Simulation summary

r²SCAN run on V2O5 [C2/m], (001) surface, ending in O over V finished: cleavage energy = 15.7 meV/Å², tensile surface stress averaged over directions = 0.5 N/m
HSE06 run on orthorhombic GeS₂ [Fdd2, #43], Cl_S, Wyckoff site 16b, x = 0.09, y = 0.27, z = 0.41 finished: transition level above valence band (+1/0) = 1.97 eV, transition level below conduction band (+1/0) = 1.55 eV, transition level above valence band (0/-1) = 2.27 eV, transition level below conduction band (0/-1) = 1.26 eV
r²SCAN with HSE06 band edges run on cubic Ba₂AlNbO₆ [Fm3̄m, #225], V_Ba (remark: further charges may be stable) finished: unpaired electrons (charge +2) = 0.00, unpaired electrons (charge -1) = 1, unpaired electrons (charge -2) = 0.00
r²SCAN with HSE06 band edges run on orthorhombic Mg₃Nb₂O₈ [Cmce, #64], V_Mg, Wyckoff 8e, fractional coordinates (0.25, 0.13, 0.25), defect formation energy minimized over allowed chemical potentials finished: formation energy with Fermi level at valence band top (charge +1) = 2.99 eV, formation energy with Fermi level at valence band top (charge -1) = 6.14 eV, formation energy with Fermi level at valence band top (charge -2) = 7.82 eV
r²SCAN with HSE06 band edges run on orthorhombic ZnSiN2 [Pna21], Si vacancy, in the growth that favours it most (remark: further charges may be stable) finished: formation energy with Fermi level in mid gap = 7.72 eV
r²SCAN run on orthorhombic Ge₂ON₂ [Cmc2₁, #36] finished: energy of formation = -0.66 eV/atom
r²SCAN with HSE06 band edges run on monoclinic Ba₅SrO₆ [C2/m, #12], F_O, Wyckoff position 8j (0.24, 0.34, 0.74) finished: transition level above valence band (+1/0) = 3.48 eV, transition level below conduction band (+1/0) = 0.00 eV
r²SCAN with HSE06 band edges run on cubic HfS₂ [Fd3̄m, #227], N_S finished: unpaired electrons (charge +2) = 1, unpaired electrons (charge +1) = 0.00, unpaired electrons (charge -1) = 0.00